Calculated properties

ZrSiO4 [F-43m]
functional: DFT-HSE06
calculated minimum vertical band gap: 6.492 eV

cubic Mn3Ga [Fm-3m], +3% uniaxial strain along [110]
functional: DFT-PBEsol
magnetization M: 0.01 μ_B/atom
expt.: Mn3Ga (cubic D0_3, Fm-3m): saturation moment per atom 0.133 μB (film, 300 K, on V-buffered MgO, possible atomic disorder)

rhombohedral MoSTe [R3m, no. 160], +1.5% biaxial strain in the (0001) plane
functional: PBE+D3(BJ)
calculated band gap Eg: 0.32 eV

trigonal Ge₂Si [P3m1, no. 156]
functional: DFT-r2SCAN
calculated minimum vertical band gap: 1.034 eV